First-principles data

water-solvated [Co(C3H2O4)(H2O)4] complex, octahedral, quartet, ligand bound by 2 carboxyl O; ligand, in any protonation state: malonate; B3LYP-D4/C-PCM with no outer waters; bond length from Co to the ligand's carboxyl O: 2.046 Å; shortest bond length from Co to water: 2.146 Å; longest bond length from Co to water: 2.174 Å